First-principles data

Boltzmann equation in r2SCAN+rVV10 predicts that cinnabar HgTe (temperature: 300) has a mean relative phonon linewidth at 300 K (BTE, r2SCAN) of 9.20 %.